{"formula": "NiPt5GeSi2", "sg": "Amm2, no. 38", "case": "(010) surface, 17.3 Å thick layer", "xc": "BEEF-vdW", "density of states within about 0.2 eV of the Fermi energy [states/eV per atom]": 0.257}
{"formula": "Mn4Co3Ni", "sg": "P4/mmm", "xc": "r²SCAN", "density of states within about 0.2 eV of the Fermi energy [states/eV per atom]": 0.624, "spin polarisation of the electronic states near the Fermi level [%]": 84.45, "largest local spin magnetic moment μ_spin [μ_B]": 3.469}
{"formula": "Ni2Co", "case": "(001)-oriented film, thickness ~10 Å, Ru replacing the outermost Ni atoms", "xc": "HSE03", "density of states within about 0.2 eV of the Fermi energy [states/eV per atom]": 0.415, "spin polarisation of the electronic states near the Fermi level [%]": -31.03, "largest local spin magnetic moment μ_spin [μ_B]": 2.364}
{"formula": "Rh4Pt5Zn", "sg": "P4/mmm", "xc": "PBEsol", "density of states within about 0.2 eV of the Fermi energy [states/eV per atom]": 1.478, "modulus of rigidity (Hill average) [GPa]": 109.2, "E_VRH [GPa]": 288.7, "elastic modulus C11 [GPa]": 438.0, "elastic modulus C12 [GPa]": 164.5, "elastic modulus C13 [GPa]": 216.8}
{"formula": "Cu2V", "sg": "P6/mmm, no. 191", "case": "(10-10) surface, 17.9 Å thick layer", "xc": "r²SCAN+rVV10", "density of states within about 0.2 eV of the Fermi energy [states/eV per atom]": 0.697}
{"formula": "Co3Ge2", "sg": "R-3m, no. 166", "case": "(10-11) surface, 8.3 Å thick layer", "xc": "PBEsol", "density of states within about 0.2 eV of the Fermi energy [states/eV per atom]": 1.238, "spin polarisation of the electronic states near the Fermi level [%]": -43.59, "largest local spin magnetic moment μ_spin [μ_B]": 1.225}
{"formula": "Ni8ScP2", "sg": "C2/m, no. 12", "case": "(001) surface, 13.4 Å thick layer", "xc": "HSE06", "density of states within about 0.2 eV of the Fermi energy [states/eV per atom]": 0.393}
{"formula": "CuPd2Zr", "sg": "Pmmn, no. 59", "case": "(100) surface, 6.8 Å thick layer", "xc": "HISS+SOC", "density of states within about 0.2 eV of the Fermi energy [states/eV per atom]": 0.237}
{"formula": "Co2RhLa6", "sg": "P-31m, no. 162", "case": "(11-20) surface, 10.4 Å thick layer", "xc": "r²SCAN+rVV10", "density of states within about 0.2 eV of the Fermi energy [states/eV per atom]": 0.840}
{"formula": "In3YMg2", "sg": "Cmmm, no. 65", "xc": "PBEsol", "density of states within about 0.2 eV of the Fermi energy [states/eV per atom]": 0.424, "modulus of rigidity (Hill average) [GPa]": 34.98, "E_VRH [GPa]": 86.76, "νH": 0.240, "aggregate compressional wave velocity VP [km/s]": 4.199, "speed of sound (shear waves, polycrystal) [km/s]": 2.455}
{"formula": "Mo4Zr", "case": "(100)-oriented film, parent-cubic {210} orientation, thickness of about 7 Å, with replacement of the outermost molybdenum by niobium", "xc": "r²SCAN", "remark": "doubtful", "density of states within about 0.2 eV of the Fermi energy [states/eV per atom]": 0.900}
{"formula": "ScTi2Co3", "sg": "P4/mmm", "case": "(110) surface, 8.4 Å film", "xc": "r²SCAN", "remark": "doubtful", "density of states within about 0.2 eV of the Fermi energy [states/eV per atom]": 0.655, "spin polarisation of the electronic states near the Fermi level [%]": -10.31, "largest local spin magnetic moment μ_spin [μ_B]": 1.254}
{"formula": "IrRuO4", "sg": "I41md, no. 109", "case": "(110) surface, 6.7 Å thick layer", "xc": "optPBE-vdW", "density of states within about 0.2 eV of the Fermi energy [states/eV per atom]": 0.801}
{"formula": "Al4RhRu3", "sg": "I4/mmm, no. 139", "case": "(100) surface, 6.3 Å thick layer", "xc": "r²SCAN", "remark": "doubtful", "density of states within about 0.2 eV of the Fermi energy [states/eV per atom]": 0.691}
{"formula": "LaAg2Zn2", "case": "(100) film, about 8 Å thick (on the ordered crystal's own axes)", "xc": "HISS", "density of states within about 0.2 eV of the Fermi energy [states/eV per atom]": 0.446}
{"formula": "WNbTa2C3", "sg": "R3m, no. 160", "case": "(11-20) surface, 4.6 Å thick layer", "xc": "optPBE-vdW", "density of states within about 0.2 eV of the Fermi energy [states/eV per atom]": 0.471}
{"formula": "Al2Ru3W", "sg": "P4/mmm, no. 123", "case": "(110) surface, 8.5 Å thick layer", "xc": "HSE06", "density of states within about 0.2 eV of the Fermi energy [states/eV per atom]": 0.421}
{"formula": "Ti4CSb2", "case": "(001)-oriented film, about 14 Å thick, orientation given in the ordered crystal's axes, with vanadium in place of the outermost titanium", "xc": "HSE06", "density of states within about 0.2 eV of the Fermi energy [states/eV per atom]": 0.437, "spin polarisation of the electronic states near the Fermi level [%]": -6.40, "largest local spin magnetic moment μ_spin [μ_B]": 1.880}
{"formula": "In2Ag3Ca2", "sg": "C2/m, no. 12", "case": "(100) surface, 15.3 Å thick layer", "xc": "rMS-RPBEl", "density of states within about 0.2 eV of the Fermi energy [states/eV per atom]": 0.559}
{"formula": "Pd2Pt4V", "sg": "C2/m, no. 12", "case": "(110) surface, 3.5 Å thick layer", "xc": "rev-vdW-DF2", "density of states within about 0.2 eV of the Fermi energy [states/eV per atom]": 0.923}
{"formula": "RhNbAs2", "sg": "Pnma, no. 62", "case": "(001) surface, 12.7 Å thick layer", "xc": "mBEEF", "density of states within about 0.2 eV of the Fermi energy [states/eV per atom]": 0.577}
{"formula": "Sn4AuPd2", "sg": "R-3m, no. 166", "case": "(10-11) surface, 7.5 Å thick layer", "xc": "HSE06", "density of states within about 0.2 eV of the Fermi energy [states/eV per atom]": 0.312}
{"formula": "Hf3O", "sg": "P6322, no. 182", "case": "(11-20) surface, 8.3 Å thick layer", "xc": "r²SCAN", "density of states within about 0.2 eV of the Fermi energy [states/eV per atom]": 0.877}
{"formula": "Y2BiTe", "sg": "R-3m", "case": "(11-20) surface, 6.6 Å film", "xc": "AM05", "density of states within about 0.2 eV of the Fermi energy [states/eV per atom]": 0.479}